P2-sodium cobalt oxide / PBEsol / V/N: 9.3 A^3/atom
Ru2Co2NiSi10 [R3m, no. 160] / PBEsol / V/N: 13.5 A^3/atom
In2Al4N3Sb3 [P3m1] / rVV10 / V/N: 19.9 A^3/atom
MnRhAg2 [Fm-3m], at 3 GPa / PBE / DOS near EF (about ±0.2 eV): 0.433 states/eV per atom / mean Fermi speed: 4.673 10⁵ m/s / spin polarisation near the Fermi level: -28.74 % / largest local spin magnetic moment μ_spin: 4.029 μ_B
CuCo2Ni [P-6m2, no. 187] / WC / DOS near EF (about ±0.2 eV): 0.872 states/eV per atom / mean Fermi speed: 3.347 10⁵ m/s / spin polarisation near the Fermi level: -64.10 % / largest local spin magnetic moment μ_spin: 1.725 μ_B
MnBr2, sheet / MACE-MPA-0 (machine-learned potential) / softest optical mode frequency at q = 0 (negative if unstable): 71.04 1/cm
AuCu3Sb4 [P2/m, no. 10] / PBEsol / E_form: -0.02 eV atom⁻¹
BAl3As4 [P-4m2] / GW (G0W0 from PBE) / calculated E_gap: 1.52 eV